Relaxed structures from a DFT study of an ordered monolayer of the carboxylic acid C11H5F17O2 (R-COOH → RCOO* + H*, R = 1H,1H,2H,2H-perfluorodecyl, H* on a surface anion) on bare tetragonal SrTiO3(001), SrO-ended

They can include metastable forms, forms that only their symmetry keeps from distorting, and reference structures, such as a clean host or a free molecule. Many lattices were held, and may come from another functional. Learned potentials proposed many of the starting structures, and made any amorphous part.

A slab (11 C, 17 F, 5 H, 16 O, 6 Sr and 4 Ti atoms), relaxed in rev-vdW-DF2 with the first 10 atoms held:
59
Lattice="5.5023 0 0 0 5.5023 0 0 0 42" pbc="T T F"
O 5.495 0.001 1
O 2.754 2.752 1
Sr 2.751 0.003 1.193
Sr 5.499 2.754 1.193
Ti 5.501 0.002 2.918
O 1.31 1.441 2.95
Ti 2.749 2.753 2.918
O 4.061 1.313 2.957
O 4.188 4.064 2.958
O 1.437 4.192 2.951
O 0.006 0.081 4.932
Sr 2.74 0.021 4.985
O 2.759 2.648 4.956
Sr 5.496 2.751 4.964
Ti 2.762 2.802 6.828
O 1.328 4.041 6.802
O 4.05 4.178 6.805
Ti 0.007 0.006 7.013
O 1.459 1.332 7.074
O 4.164 1.454 7.086
Sr 0.058 2.781 8.811
O 0.003 5.227 8.809
Sr 2.756 0.14 8.967
O 2.692 3.135 9.057
H 2.925 2.69 9.899
O 4.298 1.442 10.695
O 1.041 1.39 10.814
C 5.397 0.947 11.144
H 4.582 4.554 11.737
H 1.498 4.001 11.829
C 5.268 5.317 12.148
C 1.092 4.693 12.589
H 1.833 5.488 12.767
H 4.746 0.25 13.018
F 2.687 2.378 13.614
F 0.026 2.855 13.676
C 0.9 3.914 13.876
C 2.214 3.331 14.482
F 3.118 4.357 14.541
F 0.337 4.737 14.826
F 3.919 1.187 15.737
F 1.201 1.663 15.836
C 2.085 2.702 15.916
C 3.419 2.165 16.545
F 4.304 3.2 16.607
F 1.594 3.653 16.76
F 5.074 0.044 17.885
F 2.369 0.545 17.954
C 3.254 1.583 17.999
C 4.579 1.055 18.653
F 5.482 2.079 18.692
F 2.761 2.566 18.806
C 4.408 0.518 20.116
F 0.737 4.46 20.093
F 3.52 4.985 20.117
C 0.213 5.489 20.787
F 1.131 0.971 20.898
F 3.938 1.519 20.917
F 5.403 5.054 22.032

A slab (11 C, 17 F, 5 H, 16 O, 6 Sr and 4 Ti atoms), relaxed in rev-vdW-DF2 with the first 10 atoms held:
59
Lattice="5.5023 0 0 0 5.5023 0 0 0 42" pbc="T T F"
O 5.495 0.001 1
O 2.754 2.752 1
Sr 2.751 0.003 1.193
Sr 5.499 2.754 1.193
Ti 5.501 0.002 2.918
O 1.31 1.441 2.95
Ti 2.749 2.753 2.918
O 4.061 1.313 2.957
O 4.188 4.064 2.958
O 1.437 4.192 2.951
O 5.472 0.033 4.934
Sr 2.748 0.002 4.974
O 2.788 2.717 4.956
Sr 5.498 2.748 4.975
Ti 2.748 2.761 6.841
O 1.433 1.345 6.931
O 1.34 4.067 6.852
O 4.064 4.165 6.937
Ti 5.501 0.005 7.015
O 4.155 1.448 7.04
Sr 0.044 2.785 8.842
Sr 2.713 5.498 8.832
O 0.079 5.416 8.851
O 2.552 2.896 9.028
H 3.061 2.639 9.849
O 4.397 2.155 10.909
O 3.107 0.348 11.235
C 4.122 1.051 11.516
H 0.443 0.113 12.034
C 5.1 0.583 12.574
H 4.062 4.227 13.046
H 0.015 1.464 13.083
C 4.474 5.106 13.566
F 0.93 3.802 13.981
H 3.644 0.087 14.105
C 5.491 4.629 14.582
F 0.691 0.195 15.107
F 4.307 2.685 15.241
C 4.846 3.835 15.765
F 3.822 4.594 16.27
F 1.317 2.687 16.489
C 0.296 3.467 16.957
F 0.814 4.629 17.448
F 4.54 1.564 17.669
C 5.108 2.707 18.147
F 4.126 3.508 18.663
F 1.411 1.325 18.911
C 0.583 2.327 19.324
F 1.34 3.413 19.647
F 4.409 0.915 20.288
C 5.34 1.855 20.625
F 4.706 2.929 21.187
F 1.209 0.015 21.301
C 0.783 1.24 21.714
F 1.87 2.05 21.891
F 4.445 0.384 23.009
C 0.113 1.051 23.116
F 5.39 2.241 23.716
F 0.951 0.331 23.9

A slab (11 C, 17 F, 5 H, 16 O, 6 Sr and 4 Ti atoms), relaxed in rev-vdW-DF2 with the first 10 atoms held:
59
Lattice="5.5023 0 0 0 5.5023 0 0 0 42" pbc="T T F"
O 5.495 0.001 1
O 2.754 2.752 1
Sr 2.751 0.003 1.193
Sr 5.499 2.754 1.193
Ti 5.501 0.002 2.918
O 1.31 1.441 2.95
Ti 2.749 2.753 2.918
O 4.061 1.313 2.957
O 4.188 4.064 2.958
O 1.437 4.192 2.951
O 5.435 0.013 4.934
Sr 5.475 2.739 4.983
O 2.84 2.763 4.962
Sr 2.754 5.496 4.965
O 1.53 1.262 6.821
Ti 2.694 2.781 6.836
O 1.248 3.972 6.827
Ti 5.497 0.034 7.019
O 4.231 1.525 7.091
O 3.98 4.236 7.066
Sr 2.724 0.086 8.846
O 0.266 5.47 8.811
Sr 5.362 2.836 8.985
O 2.377 2.746 9.078
H 2.799 2.837 9.957
O 4.191 1.166 10.807
O 4.036 4.424 10.781
C 4.595 0.011 11.162
H 1.122 4.969 11.424
C 0.32 5.399 12.056
H 0.652 0.893 12.379
F 1.973 3.057 12.972
H 4.994 3.596 12.957
C 0.082 4.477 13.259
C 1.399 3.989 13.826
F 2.302 5.032 13.931
H 5.025 5.007 14.045
F 3.119 1.866 15.126
F 0.396 2.273 15.11
C 1.256 3.337 15.237
C 2.57 2.831 15.92
F 3.433 3.885 16.007
F 0.685 4.271 16.06
F 4.225 0.735 17.256
F 1.5 1.202 17.303
C 2.38 2.244 17.37
C 3.704 1.724 18.037
F 4.584 2.765 18.1
F 1.864 3.223 18.167
F 5.367 5.138 19.393
F 2.651 0.111 19.454
C 3.526 1.157 19.494
C 4.848 0.641 20.153
F 0.24 1.671 20.221
F 3.021 2.139 20.296
C 4.697 0.081 21.606
F 3.854 4.53 21.645
F 0.417 5.172 22.023
F 4.253 1.03 22.46

A slab (22 C, 34 F, 10 H, 46 O, 18 Sr and 12 Ti atoms), relaxed in rev-vdW-DF2 with the first 30 atoms held:
142
Lattice="-5.5023 11.0046 0 -5.5023 -5.5023 0 0 0 42" pbc="T T F"
O -5.509 0.001 1
O -0.007 0.001 1
O -8.251 2.752 1
O -2.748 2.752 1
O -5.509 5.503 1
O -8.251 8.255 1
Sr -5.506 -2.748 1.193
Sr -8.254 0.002 1.193
Sr -2.751 0.002 1.193
Sr -5.506 2.754 1.193
Sr -8.254 5.505 1.193
Sr -5.506 8.256 1.193
O -4.192 -4.062 2.95
Ti -2.753 -2.749 2.918
Ti -5.504 0.002 2.918
Ti -0.002 0.002 2.918
O -4.192 1.441 2.95
Ti -8.255 2.753 2.918
Ti -2.753 2.753 2.918
Ti -5.504 5.505 2.918
O -4.192 6.943 2.95
O -6.817 -1.438 2.958
O -4.065 -1.311 2.951
O -6.943 1.313 2.957
O -1.441 1.313 2.957
O -6.817 4.064 2.958
O -9.568 4.192 2.951
O -4.065 4.192 2.951
O -6.943 6.816 2.957
O -6.817 9.567 2.958
O -2.829 -2.675 4.927
O -0.023 0.02 4.923
O -8.216 2.778 4.907
O -5.475 5.407 4.921
Sr -2.783 5.54 4.939
Sr -5.497 8.265 4.931
Sr -5.433 -2.803 4.983
Sr -2.703 -0.053 4.971
O -5.458 -0.039 4.994
Sr -5.562 2.804 4.974
O -2.815 2.768 4.997
Sr -8.237 5.493 4.973
O -6.769 7.003 6.734
O -9.754 4 6.849
O -3.992 6.734 6.777
O -1.477 -1.274 6.925
Ti -5.522 -0.018 6.872
O -6.759 1.479 6.881
O -1.287 1.49 6.93
Ti -2.765 2.745 6.862
O -9.52 6.772 6.887
O -7.018 -1.26 6.962
O -4.023 1.26 7.042
Ti -8.291 2.716 6.955
O -6.992 4.238 7.008
Ti -10.966 5.494 6.957
Ti -5.523 5.528 6.971
Ti -8.222 8.222 6.997
O -4.262 -1.459 7.114
O -4.232 3.984 7.132
Sr -2.641 0.005 8.781
O -8.392 2.657 8.83
Sr -5.693 2.721 8.843
Sr -2.887 5.504 8.838
O -5.532 5.84 8.794
Sr -5.524 8.323 8.766
Sr -5.416 -2.897 8.868
Sr -8.171 5.434 8.918
O -10.942 5.497 8.864
O -8.137 8.099 8.871
O -5.806 0.203 9.051
O -2.461 2.601 9.103
H -5.441 -0.27 9.835
H -2.98 2.84 9.898
O -4.361 4 10.707
O -6.602 4.227 10.808
O -4.891 -1.713 11.013
O -3.416 -0.017 11.136
C -5.424 4.597 11.108
H -5.003 6.661 11.311
F -6.365 9.565 11.495
C -3.917 -1.101 11.563
F -7.705 0.417 11.691
C -5.249 5.823 11.986
F -9.595 4.777 12.343
H -6.213 6.067 12.448
F -8.626 2.247 12.526
H -3.046 -2.764 12.578
C -3.335 -1.73 12.825
C -8.388 0.921 12.797
F -5.389 1.334 12.902
C -6.334 9.651 12.886
F -5.477 -4.623 12.998
C -4.167 5.659 13.063
H -2.315 0.134 13.234
H -3.888 4.6 13.168
C -10.61 5.076 13.209
F -6 8.378 13.323
C -2.173 -0.938 13.438
H -4.154 -1.818 13.554
C -7.437 0.84 14.032
C -6.104 1.656 14.016
F -6.4 2.989 13.979
H -4.55 6.007 14.033
F -8.075 6.137 14.002
F -7.112 -0.483 14.209
F -3.273 2.412 14.337
H -2.127 -1.083 14.527
C -10.048 4.956 14.67
F -9.502 3.722 14.845
C -8.962 6.031 15.037
F -4.677 0.105 15.135
F -8.162 1.261 15.121
F -4.082 -3.772 15.206
C -5.196 1.362 15.28
C -4.011 2.369 15.488
F -5.589 10.603 15.55
F -4.533 3.607 15.732
F -6.521 -2.678 15.763
F -6.425 7.275 15.815
F -7.322 4.643 16.058
C -8.136 5.699 16.335
F -5.956 1.388 16.414
F -2.567 0.747 16.517
C -3.057 2.011 16.688
C -1.83 2.972 16.848
C -7.245 6.89 16.842
F -2.262 4.265 16.921
F -8.049 7.941 17.178
F -8.998 5.351 17.337
F -4.314 7.694 17.466
F -3.784 2.048 17.844
F -5.665 5.407 17.909
C -6.454 -2.782 18.12
F -5.38 -1.959 18.059
C -6.349 6.573 18.089
F -6.016 -4.059 18.172
C -5.282 7.677 18.406
F -5.851 8.901 18.476
F -1.64 2.996 19.248
F -7.159 6.445 19.18
F -4.715 7.392 19.601

A slab (42 O, 18 Sr and 12 Ti atoms), relaxed in rev-vdW-DF2 with the first 30 atoms held:
72
Lattice="-5.5023 11.0046 0 -5.5023 -5.5023 0 0 0 42" pbc="T T F"
O -5.509 0.001 1
O -0.007 0.001 1
O -8.251 2.752 1
O -2.748 2.752 1
O -5.509 5.503 1
O -8.251 8.255 1
Sr -5.506 -2.748 1.193
Sr -8.254 0.002 1.193
Sr -2.751 0.002 1.193
Sr -5.506 2.754 1.193
Sr -8.254 5.505 1.193
Sr -5.506 8.256 1.193
O -4.192 -4.062 2.95
Ti -2.753 -2.749 2.918
Ti -5.504 0.002 2.918
Ti -0.002 0.002 2.918
O -4.192 1.441 2.95
Ti -8.255 2.753 2.918
Ti -2.753 2.753 2.918
Ti -5.504 5.505 2.918
O -4.192 6.943 2.95
O -6.817 -1.438 2.958
O -4.065 -1.311 2.951
O -6.943 1.313 2.957
O -1.441 1.313 2.957
O -6.817 4.064 2.958
O -9.568 4.192 2.951
O -4.065 4.192 2.951
O -6.943 6.816 2.957
O -6.817 9.567 2.958
O -5.502 -5.5 4.94
Sr -5.502 -2.749 4.938
O -2.758 -2.749 4.939
O -5.5 0.002 4.94
Sr -2.754 0 4.937
O -8.258 2.75 4.94
Sr -5.506 2.751 4.939
O -2.757 2.75 4.94
Sr -8.257 5.506 4.938
O -5.499 5.505 4.939
Sr -2.753 5.504 4.936
Sr -5.505 8.255 4.938
O -4.246 -1.491 6.921
O -6.997 -1.257 6.915
O -1.495 -1.257 6.917
O -4.012 1.26 6.922
O -6.762 1.496 6.92
O -1.26 1.494 6.918
O -9.747 4.013 6.915
O -4.244 4.012 6.92
O -6.995 4.245 6.915
O -9.516 6.764 6.92
O -4.012 6.764 6.922
O -6.763 6.997 6.912
Ti -2.753 -2.749 6.956
Ti -5.504 -0.001 6.957
Ti -0.001 0.001 6.951
Ti -8.257 2.748 6.952
Ti -2.754 2.751 6.951
Ti -5.508 5.502 6.952
Sr -5.508 -2.755 8.716
Sr -2.749 0.003 8.715
Sr -5.505 2.753 8.715
Sr -8.258 5.5 8.716
Sr -2.755 5.498 8.716
Sr -5.503 8.253 8.715
O -5.507 -0.001 8.894
O -0.002 0 8.894
O -8.257 2.759 8.894
O -2.748 2.753 8.895
O -5.507 5.505 8.894
O -8.252 8.253 8.893

A slab (22 C, 34 F, 10 H, 46 O, 18 Sr and 12 Ti atoms), relaxed in rev-vdW-DF2 with the first 30 atoms held:
142
Lattice="-5.5023 11.0046 0 -5.5023 -5.5023 0 0 0 42" pbc="T T F"
O -5.509 0.001 1
O -0.007 0.001 1
O -8.251 2.752 1
O -2.748 2.752 1
O -5.509 5.503 1
O -8.251 8.255 1
Sr -5.506 -2.748 1.193
Sr -8.254 0.002 1.193
Sr -2.751 0.002 1.193
Sr -5.506 2.754 1.193
Sr -8.254 5.505 1.193
Sr -5.506 8.256 1.193
O -4.192 -4.062 2.95
Ti -2.753 -2.749 2.918
Ti -5.504 0.002 2.918
Ti -0.002 0.002 2.918
O -4.192 1.441 2.95
Ti -8.255 2.753 2.918
Ti -2.753 2.753 2.918
Ti -5.504 5.505 2.918
O -4.192 6.943 2.95
O -6.817 -1.438 2.958
O -4.065 -1.311 2.951
O -6.943 1.313 2.957
O -1.441 1.313 2.957
O -6.817 4.064 2.958
O -9.568 4.192 2.951
O -4.065 4.192 2.951
O -6.943 6.816 2.957
O -6.817 9.567 2.958
O -2.83 -2.671 4.927
O -0.025 0.013 4.921
O -8.218 2.775 4.908
O -5.471 5.41 4.919
Sr -2.784 5.538 4.944
Sr -5.499 8.267 4.929
Sr -5.432 -2.807 4.983
Sr -2.702 -0.055 4.975
O -5.459 -0.044 4.998
Sr -5.558 2.803 4.97
O -2.809 2.771 4.997
Sr -8.24 5.494 4.972
O -6.771 7.001 6.729
O -9.75 4 6.847
O -3.994 6.74 6.791
O -1.478 -1.278 6.934
Ti -5.525 -0.019 6.877
O -6.761 1.479 6.877
O -1.29 1.482 6.924
Ti -2.76 2.739 6.863
O -9.526 6.774 6.88
O -7.013 -1.262 6.978
O -4.029 1.267 7.044
Ti -8.288 2.719 6.951
O -6.989 4.236 6.997
Ti -10.965 5.484 6.961
Ti -5.523 5.531 6.968
Ti -8.223 8.216 7
O -4.26 -1.452 7.126
O -4.222 3.993 7.123
Sr -2.651 -0.004 8.793
O -8.375 2.671 8.833
Sr -5.678 2.747 8.814
Sr -2.903 5.513 8.841
O -5.549 5.825 8.792
Sr -5.516 8.305 8.772
Sr -5.418 -2.92 8.855
Sr -8.141 5.421 8.931
O -10.937 5.495 8.863
O -8.146 8.08 8.871
O -5.81 0.234 9.069
O -2.458 2.569 9.098
H -5.467 -0.277 9.841
H -2.967 2.852 9.885
O -4.278 3.997 10.67
O -6.517 4.169 10.877
O -4.93 -1.702 10.976
O -3.373 -0.09 11.193
F -6.363 9.318 11.242
C -5.343 4.221 11.355
C -3.894 -1.197 11.525
F -9.478 4.267 12.103
H -3.022 -3.004 12.249
F -7.906 0.262 12.499
C -6.243 9.28 12.633
F -5.295 -5.033 12.652
C -3.261 -2.006 12.653
H -3.363 3.337 12.829
C -5.199 4.52 12.839
C -10.491 4.664 12.936
F -5.893 7.972 12.929
H -5.383 5.598 12.982
H -2.145 -0.245 13.214
C -2.04 -1.337 13.292
H -6.028 4.009 13.348
H -4.038 -2.174 13.414
C -3.861 4.092 13.458
F -5.295 0.455 13.683
C -2.897 5.236 13.682
F -8.053 5.867 13.695
F -6.593 -1.785 13.995
F -3.532 6.271 14.342
H -1.955 -1.606 14.354
H -4.04 3.647 14.447
C -9.959 4.595 14.406
C -7.187 -0.689 14.565
F -9.425 3.361 14.616
C -6.066 0.386 14.807
C -8.877 5.677 14.765
F -6.627 1.614 15.019
F -3.181 1.042 15.094
F -9.51 6.855 15.051
F -5.508 10.272 15.27
F -7.108 4.315 15.617
F -6.676 7.229 15.612
F -7.697 -1.068 15.785
F -4.708 -1.227 15.935
C -8 5.275 16.004
C -5.156 0.063 16.053
C -3.915 1.007 16.245
F -4.384 2.265 16.505
F -1.114 1.878 16.599
C -7.194 6.47 16.623
F -4.993 5.556 16.762
F -2.345 -0.603 17.045
F -8.814 4.762 16.969
F -5.918 0.17 17.179
C -2.946 0.571 17.409
F -8.049 7.243 17.357
C -6.013 6.008 17.544
C -1.82 1.613 17.736
F -5.158 8.237 17.732
F -2.392 2.763 18.194
F -0.126 0.048 18.44
F -6.44 4.991 18.352
F -3.669 0.36 18.546
C -5.438 7.134 18.462
C -0.788 1.16 18.821
F -5.392 -3.344 18.989
F -4.299 6.691 19.038
F -6.313 7.462 19.438
F -1.398 0.924 20.003

A slab (22 C, 34 F, 10 H, 46 O, 18 Sr and 12 Ti atoms), relaxed in rev-vdW-DF2 with the first 30 atoms held:
142
Lattice="-5.5023 11.0046 0 -5.5023 -5.5023 0 0 0 42" pbc="T T F"
O -5.509 0.001 1
O -0.007 0.001 1
O -8.251 2.752 1
O -2.748 2.752 1
O -5.509 5.503 1
O -8.251 8.255 1
Sr -5.506 -2.748 1.193
Sr -8.254 0.002 1.193
Sr -2.751 0.002 1.193
Sr -5.506 2.754 1.193
Sr -8.254 5.505 1.193
Sr -5.506 8.256 1.193
O -4.192 -4.062 2.95
Ti -2.753 -2.749 2.918
Ti -5.504 0.002 2.918
Ti -0.002 0.002 2.918
O -4.192 1.441 2.95
Ti -8.255 2.753 2.918
Ti -2.753 2.753 2.918
Ti -5.504 5.505 2.918
O -4.192 6.943 2.95
O -6.817 -1.438 2.958
O -4.065 -1.311 2.951
O -6.943 1.313 2.957
O -1.441 1.313 2.957
O -6.817 4.064 2.958
O -9.568 4.192 2.951
O -4.065 4.192 2.951
O -6.943 6.816 2.957
O -6.817 9.567 2.958
O -2.787 -2.706 4.932
O -2.772 2.763 4.926
O -10.974 5.483 4.927
O -5.512 5.455 4.928
Sr -5.518 -2.801 4.96
O -5.492 -0.012 4.975
Sr -2.709 -0.011 4.967
O -8.203 2.791 4.972
Sr -5.448 2.812 4.971
Sr -2.804 5.455 4.977
Sr -8.265 5.553 4.955
Sr -5.567 8.243 4.961
Ti -5.506 -0.001 6.843
Ti -8.259 2.743 6.838
O -6.975 6.784 6.847
O -4.218 -4.021 6.901
O -6.78 -1.459 6.932
O -1.459 1.282 6.86
O -4.234 1.448 6.942
O -4.044 4.213 6.932
O -4.213 6.997 6.853
O -6.782 9.545 6.901
Ti -2.752 -2.739 6.992
O -6.983 1.276 6.972
Ti -2.742 2.739 6.991
O -9.51 4.212 6.979
Ti -10.987 5.509 6.964
Ti -5.513 5.512 7.009
O -4.057 -1.251 7.07
O -6.808 4.013 7.089
Sr -5.523 -2.783 8.829
Sr -2.612 0.001 8.832
Sr -5.45 2.711 8.818
Sr -2.79 5.458 8.84
Sr -8.272 5.611 8.8
Sr -5.519 8.271 8.78
O -0.016 0.034 8.864
O -2.726 2.709 8.865
O -5.431 5.653 8.858
O -8.157 8.181 8.864
O -5.736 0.117 9.049
O -8.468 2.504 9.071
H -5.186 -0.097 9.845
H -8.11 3.017 9.842
O -7.469 4.402 10.806
O -3.781 -0.424 10.979
O -5.074 -2.254 11.201
O -5.598 3.234 11.249
H -5.311 6.072 11.166
C -6.31 4.274 11.337
F -6.487 9.345 11.539
C -4.163 -1.475 11.602
F -8.19 -0.005 11.757
C -5.735 5.507 12.017
H -6.546 6.12 12.426
F -9.732 4.491 12.451
F -9.114 1.804 12.636
H -3.232 -2.875 12.91
C -3.516 -1.812 12.94
H -2.455 0.083 12.908
C -3.388 5.972 12.878
C -6.517 9.525 12.927
F -5.526 -4.811 13.036
H -4.4 4.123 12.999
F -5.866 0.721 13.082
C -4.668 5.19 13.066
C -5.247 10.373 13.274
C -2.344 -0.918 13.354
F -6.312 8.265 13.467
H -4.316 -1.75 13.694
F -6.871 2.466 14.035
C -7.965 0.345 14.129
C -6.612 1.129 14.146
H -5.048 5.388 14.079
F -8.287 5.965 14.107
F -7.68 -0.988 14.291
H -2.307 -0.802 14.446
F -3.797 1.792 14.417
C -10.235 4.735 14.753
F -9.685 3.501 14.928
C -9.164 5.818 15.146
F -3.205 6.268 15.207
F -4.3 -3.999 15.354
F -5.351 -0.402 15.481
C -5.764 0.903 15.46
C -4.502 1.835 15.586
F -5.794 10.364 15.614
F -1.51 2.255 15.798
F -4.936 3.112 15.796
F -6.683 7.126 15.95
F -7.482 4.434 16.094
C -8.32 5.458 16.424
F -3.067 0.181 16.572
F -6.545 1.127 16.556
C -3.533 1.452 16.767
C -2.281 2.384 16.916
F -2.68 3.682 17.045
C -7.456 6.65 16.974
F -9.164 5.046 17.417
F -8.291 7.645 17.395
F -4.531 7.523 17.574
F -4.24 1.485 17.935
F -5.784 5.175 17.903
F -5.788 -2.618 18.089
F -0.94 0.789 18.137
C -1.366 2.071 18.149
C -6.51 6.297 18.174
C -5.48 7.425 18.528
F -6.089 8.624 18.669
F -2.017 2.306 19.309
F -7.28 6.068 19.277
F -4.882 7.103 19.698

A slab (22 C, 34 F, 10 H, 46 O, 18 Sr and 12 Ti atoms), relaxed in rev-vdW-DF2 with the first 30 atoms held:
142
Lattice="-5.5023 11.0046 0 -5.5023 -5.5023 0 0 0 42" pbc="T T F"
O -5.509 0.001 1
O -0.007 0.001 1
O -8.251 2.752 1
O -2.748 2.752 1
O -5.509 5.503 1
O -8.251 8.255 1
Sr -5.506 -2.748 1.193
Sr -8.254 0.002 1.193
Sr -2.751 0.002 1.193
Sr -5.506 2.754 1.193
Sr -8.254 5.505 1.193
Sr -5.506 8.256 1.193
O -4.192 -4.062 2.95
Ti -2.753 -2.749 2.918
Ti -5.504 0.002 2.918
Ti -0.002 0.002 2.918
O -4.192 1.441 2.95
Ti -8.255 2.753 2.918
Ti -2.753 2.753 2.918
Ti -5.504 5.505 2.918
O -4.192 6.943 2.95
O -6.817 -1.438 2.958
O -4.065 -1.311 2.951
O -6.943 1.313 2.957
O -1.441 1.313 2.957
O -6.817 4.064 2.958
O -9.568 4.192 2.951
O -4.065 4.192 2.951
O -6.943 6.816 2.957
O -6.817 9.567 2.958
O -5.509 -5.484 4.914
O -2.839 -2.693 4.923
O -8.227 2.751 4.916
O -5.456 5.423 4.924
Sr -5.495 8.262 4.926
Sr -5.442 -2.799 4.974
O -5.481 -0.038 4.997
Sr -2.712 -0.043 4.963
Sr -5.552 2.807 4.982
O -2.801 2.79 4.995
Sr -8.245 5.501 4.965
Sr -2.785 5.54 4.951
O -6.751 7.017 6.743
O -9.762 3.987 6.848
O -1.501 -1.261 6.879
Ti -5.518 -0.008 6.878
O -6.746 1.496 6.913
O -1.261 1.503 6.891
Ti -2.756 2.737 6.871
O -9.501 6.743 6.918
O -3.989 6.736 6.852
Ti -5.489 10.979 6.946
O -7.021 -1.242 7.002
O -4.003 1.245 6.995
Ti -8.271 2.737 6.957
O -7 4.248 6.951
Ti -5.52 5.526 6.98
Ti -8.229 8.226 6.982
O -4.28 -1.474 7.101
O -4.227 3.982 7.134
Sr -5.511 8.28 8.748
Sr -5.43 -2.938 8.843
Sr -2.677 -0.047 8.81
Sr -2.851 5.552 8.825
O -5.613 5.753 8.819
O -5.498 10.955 8.843
O -8.343 2.729 8.851
Sr -5.66 2.806 8.891
Sr -8.212 5.469 8.854
O -8.122 8.142 8.852
O -5.731 0.262 9.081
O -2.464 2.499 9.059
H -2.923 2.899 9.831
H -5.458 -0.283 9.859
O -3.965 4.102 10.682
O -5.091 -1.751 11.024
F -9.327 6.456 11.143
O -3.279 -0.421 11.189
O -6.159 3.931 11.166
C -4.97 4.189 11.492
C -3.98 -1.407 11.557
F -9.785 4.066 11.871
H -7.916 8.475 12.449
C -9.311 6.307 12.539
C -3.432 -2.219 12.728
F -0.464 -0.211 12.65
F -5.314 1.587 12.801
C -10.139 5.008 12.808
H -5.333 -3.261 12.914
C -4.646 4.577 12.931
H -3.889 5.378 12.919
F -8 6.021 12.86
C -4.275 -3.417 13.18
H -3.189 2.961 13.185
H -5.553 4.947 13.429
F -5.724 7.99 13.502
H -3.298 -1.518 13.563
C -4.048 3.396 13.722
C -5.063 2.289 13.962
F -5.805 -0.621 14.183
C -9.931 4.369 14.222
H -4.209 -3.553 14.269
F -8.694 3.808 14.281
F -6.265 2.814 14.393
C -5.487 8.776 14.595
F -3.419 0.713 14.654
H -3.692 3.752 14.701
C -4.615 1.259 15.048
F -6.649 9.397 14.96
F -10.012 5.358 15.17
C -5.623 0.088 15.338
F -4.136 6.935 15.292
F -7.093 6.654 15.466
F -6.561 -2.69 15.613
F -6.822 0.619 15.721
C -5.035 7.843 15.774
F -4.009 -1.525 16.062
F -4.407 1.945 16.219
F -5.426 4.823 16.375
C -6.228 7.067 16.44
C -5.173 -0.923 16.46
F -4.43 8.599 16.734
C -6.235 -2.046 16.775
F -1.638 0.592 17.005
F -4.657 -3.77 17.29
F -7.355 -1.449 17.276
C -5.771 5.809 17.251
F -6.889 7.917 17.281
F -8.02 5.033 17.537
F -4.937 -0.235 17.613
C -5.751 -3.133 17.805
F -4.682 6.132 18.009
C -1.322 1.274 18.144
C -6.861 5.222 18.205
F -2.445 1.872 18.636
F -6.43 4.031 18.677
F -10.772 5.054 18.803
F -5.393 -2.51 18.965
C -0.875 0.212 19.204
F -7.086 6.044 19.253
F -1.88 -0.682 19.354
F -0.632 0.791 20.4
